First-principles data

Zr_Ni at the Σ5 (210)[001] STGB of CsCl-type NiAl, one Ni atom replaced by solute per 0.73 nm² of GB, 2.7 Å from the boundary plane by DFT-r2SCAN (remark: not checked against measurements; a lower, rearranged form isn't counted) -> E_seg vs. substitutional solute in bulk NiAl (E_seg < 0: segregation favored) -1.36 eV